We ran PBEsol on a (11-20) slab of hexagonal MgYbGa4 in P-6m2, No. 187 (4.4 Å film) (remark: doubtful: the cells may differ in a second way, such as a distortion that only some of them made, so their differences needn't come from the stated change) and found that its surface formation energy is 1.01 J m-2.

When a (101) slab of tetragonal Nb4ZnSi in P4/mcc, No. 124 (5.9 Å film) is calculated with HSE12 (remark: doubtful: it includes the strain energy of another functional's geometry), the surface formation energy is 2.52 J m-2.

We ran HSE06 on a (101) slab of tetragonal Nb3Si2 in P4/mbm, No. 127 (10.8 Å film) (remark: doubtful: it includes the strain energy of another functional's geometry) and found that its surface formation energy is 2.69 J m-2.

We ran PET-OMat-S (machine-learned potential) on a (100) slab of tetragonal Fe4Co3Pd in I4/mmm, No. 139 (9.6 Å film) and found that its surface formation energy is 2.12 J m-2.